DFT results

| formula | space group | system | method | remark | result |
|---|---|---|---|---|---|
| the reaction SiH2Cl2* → SiHCl2* + H* on Ni/Si-terminated NiSi(111) precovered with 1.9 acac per nm² | - | 1.54 nm² cell, acac: acetylacetonate | RPBE//rev-vdW-DF2 | not checked against measurements | reaction energy (each species adsorbed separately) -1.12 eV |
| bare Co(0001) | - | surface Co atom (bonded to 9 Co, and to Cl of the adsorbate; 0.1 Å above the adsorbate-free surface's top heavy atom; one of 6 alike) beside reacted BCl3 (split into BCl (on Co) and 2 × Cl (on Co)), coverage 1.19 per nm² | r²SCAN on r²SCAN+rVV10 geometries | other products may be lower | Bader charge of Co (ground state) 0.12 e; Bader charge of Co (with the core hole, counting its charge) 0.00 e; local spin moment of Co (ground state) 1.85 μB; local spin moment of Co (with the core hole) 0.51 μB |
| pristine Ru(0001) | - | reaction HfCp(NMe2)3 → C11H22HfN3* + H* (by C-H scission; HfCp(NMe2)3 = (cyclopentadienyl)tris(dimethylamido)hafnium) at a full inhibitor layer of 3-hexyne (bound by hexyne → C6H9* + ½ H2; 3.2 per nm²), less one molecule per cell,, 1.57 nm² surface unit cell | rev-vdW-DF2//r²SCAN+rVV10 | not checked against measurements | transition-state energy (relative to the separated reactants) 0.51 eV; activation barrier (from the adsorbed state) 1.16 eV; shift of the transition-state energy by the inhibitor (inhibited less uninhibited surface, each at its best site) 2.84 eV; reaction energy (from the separated reactants to the adsorbed products) 0.08 eV |
| α-cristobalite SiO₂(101) surface with 4.9 single silanol groups per nm² | - | Hf atom (in Cl2HHfS; bonded to 2 Cl and S, and to 2 O of the surface) of the adsorbed product of the step O-HfCl3* + H2S → O-HfCl2(SH)* + HCl (earlier: HfCl4 binds at O-H and loses Cl as HCl), 0.61 nm⁻² coverage | PBEsol ΔSCF on r²SCAN+rVV10 geometries | its lab check passed, but had no case like this; its calibration, in a metal, may not carry over; the product may have lower forms; less sure for a transition metal in a compound | core-level Hf 4f7/2 binding energy (from the vacuum level of the adsorbate-free surface, calibrated to one measured line) 22.59 eV |
| single Cs atom on suspended single-layer 1H-WS₂ with one V_S in the top face | - | - | HSE06+rVV10 on r²SCAN+rVV10 geometries | the same calculation in r2SCAN+rVV10 missed its lab check | binding energy (at its deepest site, against the free atom, positive if bound) 2.95 eV; energy relative to the free atom (at the transition state for passing through) 9.98 eV; energy relative to an adatom on the pristine sheet (at its deepest site) -1.31 eV; energy relative to an adatom on the pristine sheet (at the transition state for passing through) 11.62 eV |
| a free-standing (011) film of 5 cation layers cut from polar orthorhombic (Pmn21) HfO2 | - | indexed on a 3.4 × 5.1 × 3.8 Å cell, with 2 H2O taken up on each face per 43 Å² cell, faces named by its polarization as cut | r²SCAN+rVV10 | not checked against measurements; the film left that phase as it relaxed, and what it became depends on the search; sensitive to the arrangement of H | vacuum level at the polarization's positive face minus that at its negative face 0.40 eV |
| zinc telluride (ZnTe) | F4̄3m | silicon-for-tellurium substitution (SiTe), Δμi = 0 for all elements, relative to the elemental phases | rev-vdW-DF2 with HSE06 band edges | not checked against measurements | formation energy with Fermi level in mid gap 2.35 eV; most stable charge with Fermi level in mid gap -2 e |
| centrosymmetric orthorhombic (Pbcn) HfO₂ with Sc dopants on 6.25% and Ta dopants on 6.25% of the metal sites | - | cell and ions relaxed to zero stress, single Hf₂₈Sc₂Ta₂O₆₄ SQS cell | DFT-r2SCAN | not checked against measurements | shortest edge of the pseudocubic cell 4.890 Å; middle edge of the pseudocubic cell 5.213 Å; longest edge of the pseudocubic cell 5.734 Å |
| free pair of neutral copper and mercury atoms | - | most stable electronic state found | scalar-relativistic r²SCAN | - | highest occupied orbital energy (1.4 Å apart) -3.75 eV; highest occupied orbital energy (1.5 Å apart) -3.89 eV; highest occupied orbital energy (1.6 Å apart) -4.02 eV; highest occupied orbital energy (1.8 Å apart) -4.23 eV; highest occupied orbital energy (2 Å apart) -4.39 eV; highest occupied orbital energy (2.2 Å apart) -4.51 eV |
| ZnSe | F-43m | Hg on Zn's site at the coherent twin boundary on (111), a rotation twin, charge 0 | DFT-r2SCAN | not checked against measurements | segregation energy (on the site nearest the fault plane, negative if bound) -0.014 eV; change in the fault energy per 1% of sites (estimated for a dilute random solution) 0.0 mJ/m² |
| a Si dangling bond (backed by three N) near the interface of Si3N4 on the polar faces of Al0.25Ga0.75N | - | 5.1 Å into the amorphous Si3N4 from interface 2, the N face, (000-1), of Al0.25Ga0.75N against Si3N4, total charge +1, reaction: Si-H + H on an anion → bare Si + H2 | DFT-r2SCAN | one path at one site in one model; the H2 is bound to the site; not checked against measurements | reverse barrier 0.59 eV |
| amorphous In-Ga-O with In:Ga = 3:1 | - | O atom (bonded to 3 In and 1 Ga; 2.36 Å from the defect) at an O vacancy (charge +2; the missing O was bonded to 3 In and 1 Ga; nearest metals Ga at 1.9 Å, In at 2.3 Å, In at 2.5 Å, In at 2.5 Å and In at 3.4 Å) | HSE06 on r²SCAN geometries | such values missed their lab check; a learned potential made the glass; includes a lasting rearrangement of the glass | quadrupole coupling C_Q of ¹⁷O -2.98 MHz |
| reaction 3 RhSi(s) + SiH4(g) → Rh3Si4(s) + 2 H2(g) | - | - | r²SCAN+rVV10//rev-vdW-DF2 | not checked against measurements | electronic reaction energy -0.26 eV; reaction free energy with each gas at 1 bar (200 °C) -0.77 eV; reaction free energy with each gas at 1 bar (300 °C) -0.87 eV; reaction free energy with each gas at 1 bar (400 °C) -0.97 eV |
| aqueous [Mn(C6H5N3)(H2O)5]²⁺ | - | octahedral, sextet, ligand bound by 1 ring N, protonated at ring N; ligand, in any protonation state: benzotriazole | ωB97M-V/SMD//B3LYP-D4 with 12 explicit outer waters | - | total intrinsic atomic orbital charge on the outer waters 0.46 e |
| insertion reaction BCl₃ + SiH₂ → BCl₂SiH₂Cl in the gas phase | - | - | PW6B95-D3(BJ)//ωB97X-D3(BJ) | - | reaction enthalpy at 298 K -229.3 kJ/mol |
| surface reaction TiCl₄* → TiCl₃* + Cl* on the Al-terminated γ-TiAl(110) surface | - | - | rev-vdW-DF2 | - | Ti-Cl distance in the transition state (breaking bond) 4.13 Å; magnitude of the transition state's imaginary frequency (rigid slab) 43 cm-1; net Bader charge on the adsorbate in the transition state -1.87 e; zero-point correction to the forward barrier -0.02 eV |
| manganese substituted on the Cu sublattice at the symmetric (112)[11̄0] tilt grain boundary in θ-CuAl₂ | - | 1.21 solutes per nm² of boundary | DFT-PBEsol | not checked against measurements; may include another fault beside the boundary; a lower structure may exist | segregation energy from the same sort of site in bulk CuAl2 (negative if bound) (most stable site) -0.62 eV |
| the gas-phase dissociation AlCl3(NCMe) → AlCl2(NCMe) + Cl | - | NCMe: acetonitrile | CCSD(T)//ωB97X-D3(BJ) | not checked against measurements | bond dissociation energy at 0 K 5.34 eV |
| amorphous mixed oxide of indium, gallium and zinc in the atomic proportions 3:1:2 | - | O atom (bonded to 2 In and 1 Ga; 3.02 Å from the defect) at an O vacancy holding one H (charge +1; as H on metal; the missing O was bonded to 2 In and 2 Zn; nearest metals Zn at 1.8 Å, In at 2.1 Å, In at 2.5 Å, Zn at 2.6 Å and In at 3.1 Å) | DFT-r2SCAN | such values missed their lab check; a learned potential made the glass | quadrupole coupling C_Q of ¹⁷O 4.56 MHz; field-gradient asymmetry η 0.29 |
| parallel-plate capacitor of wurtzite-type Al₀.₆₇Sc₀.₃₃N(0001) with both Au(111) plates grounded | - | 8 cation layers, ordered zigzag chains of the minority cation, mismatch taken up by straining the fcc Au, abrupt interfaces, no domain walls | LDA on r²SCAN+rVV10 geometries | the same calculation in r2SCAN+rVV10 missed its lab check; an electrode reconstructed; includes any change in the interface's bonding | change in the electron barrier on polarization switching (pointing away from the electrode minus toward it) 0.64 eV |
| am-InGaZnO₄ | - | H atom (of a hydroxyl; nearest O at 0.984 and 1.83 Å; its O has Ga at 1.89 Å (which has 4 O), In at 2.25 Å (6 O)) at interstitial H (charge -1; as a hydroxyl; nearest metals Ga at 2.5 Å, In at 2.7 Å, In at 2.9 Å, In at 2.9 Å and Zn at 3.0 Å) | DFT-r2SCAN | such values missed their lab check, which had only other elements; a learned potential made the glass; it may ionize in a larger cell; metals trap two of the electrons, and in HSE06 such forms are almost never as stable as charge +1; includes a lasting rearrangement of the glass | quadrupole coupling C_Q of ²H 0.233 MHz; field-gradient asymmetry η 0.05 |
| H-covered Si(001)-2×1 | - | band of the Ge-H stretch of GeH bonded to two Si (one mode per cell) at the reacting site after the step H* + H* → H2(g) (with both atoms from the first of two neighbouring top atoms that aren't dimerised (SiH-H and GeH-H); each site atom also has an outer H), 2.4 nm² cell | rev-vdW-DF2 | not checked against measurements; the product may have lower forms | infrared intensity (per cell, field normal to the surface) 23 km/mol |
| substitutional Ru at a top-layer Al site of the Al/Ni-terminated NiAl(110) surface | - | - | rev-vdW-DF2 | - | height of Ru above the clean surface's top atoms -0.08 Å; displacement of Ru from the lattice site 0.08 Å; distance from Ru to the nearest Ni 2.53 Å; distance from Ru to the nearest Al 2.72 Å; Bader charge of Ru -0.55 e; largest displacement of a host atom 0.16 Å |
| homonuclear pair of neutral beryllium atoms in isolation | - | lowest-energy state found, with respect to the isolated atoms | scalar-relativistic Hartree-Fock | not checked against measurements | interaction energy (1.2 Å apart) 6.756 eV; interaction energy (1.3 Å apart) 4.997 eV; interaction energy (1.4 Å apart) 3.742 eV; interaction energy (1.5 Å apart) 2.522 eV; interaction energy (1.6 Å apart) 1.663 eV; interaction energy (1.8 Å apart) 0.403 eV |